We ran r2SCAN+rVV10 on the reaction C-C + HBr → C-Br + H-C of one molecule with one C-C bond in amorphous hydrogenated carbon (a-C:H) containing 36 at.% hydrogen (C96H54 model) (product, at a typical 1.58 Å C–C bond, attacked C bonded to 2 H and 2 C, leaving C to 1 H and 3 C at 101°, 106° and 113° to the bond) (remark: the glass is a bond-switching model) and found that its distance from the attacked C to the leaving C is 3.99 Å, its distance from the attacked C to the molecule's Br is 1.97 Å, its distance from the molecule's Br to the transferred H is 2.49 Å and its distance from the leaving C to the transferred H is 1.09 Å.